First-principles data

| Formula | System | Functional | Remark | Highest filled level relative to the polar Pca21 phase's (aligned at the anions) [eV] | Lowest empty level relative to the polar Pca21 phase's (aligned at the anions) [eV] |
|---|---|---|---|---|---|
| monoclinic (P21/c) Hf0.5Zr0.5O2 with Ge on 3.12% of the cation sites and uncompensated vacancies on 1.56% of the O sites | stress-free, one quasi-random Zr16Hf15GeO63 cell | HSE06 on r2SCAN+rVV10 geometries | not checked against measurements | 0.06 | -0.13 |
| AFE Pbca Hf₀.₅Zr₀.₅O₂ containing substitutional N (9.38% of anion sites) and compensating O vacancies (4.69% of O sites) | cell and ions relaxed to zero stress, single Hf₁₆Zr₁₆O₅₅N₆ SQS cell | HSE06 on r2SCAN+rVV10 geometries | not checked against measurements; a more distorted form of the stress-free polar phase is lower | -0.16 | -0.06 |
| monoclinic (P21/c) ZrO2 with Y on 12.5% of the cation sites and compensating vacancies on 3.12% of the O sites, with the dopants filling adjacent cation planes in turn, normal to the polar phase's a axis | Zr₂₈Y₄O₆₂ supercell, cell shape and volume relaxed to zero stress | HSE06 on r2SCAN+rVV10 geometries | not checked against measurements; the polar phase is strongly distorted | -0.06 | -0.24 |
| t-ZrO₂:Cd (P42/nmc) with 6.25% Cd on the cation sublattice and 3.12% charge-compensating V_O on the O sublattice | cell and ions relaxed to zero stress, single Zr₃₀Cd₂O₆₂ SQS cell | HSE06 on r2SCAN+rVV10 geometries | not checked against measurements | -0.04 | 0.40 |